Simulation summary

| Crystal | Symmetry | Theory | Result |
|---|---|---|---|
| strontium lanthanum manganese oxide (SrLa2MnO6) | P63/mmc, no. 194 | r2SCAN+U | density 5.23 g/cm^3; signed distance to the hull of all other phases (positive above) 264 meV/atom |
| Bi2CaO6Si | Cmc21, no. 36 | r2SCAN+rVV10 | density 6.81 g/cm^3; signed distance to the hull of all other phases (positive above) 12 meV/atom; E_coh 5.25 eV atom⁻¹ |
| copper titanium sulfide (CuTiS2) | P2/m, no. 10 | r2SCAN+rVV10 | density 4.51 g/cm^3; E_coh 4.93 eV atom⁻¹; DOS at E_F 0.482 per eV per atom |
| magnesium scandium zirconium nitride (MgScZrN3) | R3m, no. 160 | r2SCAN | density 4.57 g/cm^3; signed distance to the hull of all other phases (positive above) 69 meV/atom; E_coh 6.03 eV atom⁻¹ |